DFT results

| compound | system | method | remark | difference in gas-referenced transition-state energy between the covered and clean surfaces (covered − clean) [eV] |
|---|---|---|---|---|
| H abstraction from HCHO* forming HCO* and H* on Ru(0001) functionalized with 2.5 acac per nm² | 1.59 nm² cell, acac: acetylacetonate | rev-vdW-DF2 | this method missed its lab check on clean surfaces' barriers; the clean surface's cell may differ in width | 0.31 |